Simulation summary

* polar orthorhombic HfO2 with both Sn substitution (3.12% of cation sites) and uncompensated O-site vacancies (3.12% of O sites), cell and ions relaxed to zero stress, single Hf31SnO62 SQS cell: r2SCAN+rVV10 mean Born effective charge of Sn 1.92 e, mean Born effective charge of Hf 5.23 e, mean Born effective charge of O -2.65 e
* Sn:ZrO2, monoclinic P21/c, with Sn on 6.25% of cation sites and uncompensated V_O on 1.56% of O sites, cell and ions relaxed to zero stress, single Zr30Sn2O63 SQS cell: r2SCAN+rVV10 mean Born effective charge of Sn 4.00 e, mean Born effective charge of Zr 5.31 e, mean Born effective charge of O -2.66 e
* tin-doped tetragonal Hf0.5Zr0.5O2 (P42/nmc) with 6.25% of cation sites taken by Sn and 3.12% of O sites empty without charge compensation, cell and ions relaxed to zero stress, single Hf15Zr15Sn2O62 SQS cell: r2SCAN+rVV10 mean Born effective charge of Sn 3.20 e, mean Born effective charge of Hf 5.32 e, mean Born effective charge of Zr 5.40 e, mean Born effective charge of O -2.70 e
* Sn-doped m-HfO2 (P21/c), 12.5 cat% Sn, cell and ions relaxed to zero stress, single Hf28Sn4O64 SQS cell: r2SCAN+rVV10 mean Born effective charge of Sn 4.53 e, mean Born effective charge of Hf 5.12 e, mean Born effective charge of O -2.52 e
* Sn:ZrO2, monoclinic P21/c, with Sn on 3.12% of cation sites and uncompensated V_O on 1.56% of O sites, cell and ions relaxed to zero stress, single Zr31SnO63 SQS cell: r2SCAN+rVV10 mean Born effective charge of Sn 3.44 e, mean Born effective charge of Zr 5.32 e, mean Born effective charge of O -2.67 e
* Sn-substituted HfO2 with the tetragonal P42/nmc structure and an Sn cation fraction of 6.25%, coherent with the (111) plane of the polar phase at +2% biaxial strain, in its own most stable orientation, one SQS supercell (Hf30Sn2O64): r2SCAN+rVV10 (remark: the tetragonal cell is distorted, and is tetragonal only on average) mean Born effective charge of Sn 4.34 e, mean Born effective charge of Hf 5.20 e, mean Born effective charge of O -2.57 e